First-principles data

- YLaP$_{2}$O$_{8}$ (I$\bar{4}$m2), neutral P vacancy (site 1 of 2), 36-atom supercell: PBEsol net spin moment of the cell 1 μB, largest spin moment on one atom 0.287 μB
- ordered MgSn$_{0.5}$Si$_{0.5}$O$_{3}$ (R3), Al replacing Si, substituted fraction x = 1/4: PBEsol (remark: doubtful: the moment doesn't fit the electron count, so bands are partly filled on this k-mesh) net spin moment of the cell 0.678 μB, largest spin moment on one atom 0.039 μB
- silver diphosphide (P2$_{1}$/c), neutral P vacancy (5-fold site), 24-atom supercell: PBE+D3 (remark: doubtful: the moment doesn't fit the electron count, so bands are partly filled on this k-mesh) net spin moment of the cell 0.577 μB, largest spin moment on one atom 0.169 μB
- ordered In$_{0.5}$Al$_{0.5}$Sb (R3m), neutral Al vacancy, 28-atom supercell: PBEsol (remark: doubtful) net spin moment of the cell 0.343 μB, largest spin moment on one atom 0.021 μB
- ordered Ge$_{1.5}$Si$_{1.5}$N$_{4}$ (P$\bar{6}$), O replacing N (next to 3 Ge), x_O = 6.25%: PBEsol (remark: doubtful) net spin moment of the cell 0.332 μB, largest spin moment on one atom 0.034 μB
- zincblende zinc telluride, neutral Zn vacancy, 32-atom supercell: PBE (remark: doubtful: the moment doesn't fit the electron count, so bands are partly filled on this k-mesh) net spin moment of the cell 0.876 μB, largest spin moment on one atom 0.050 μB
- LiGeTaO5 (C2/c), Ga substituting for Ge, 1 in 4: rSCAN net spin moment of the cell 1 μB, largest spin moment on one atom 0.229 μB
- ScTaO4 (Pc), N substituting for O (site 1 of 4), 12.5% N: WC net spin moment of the cell 1 μB, largest spin moment on one atom 0.607 μB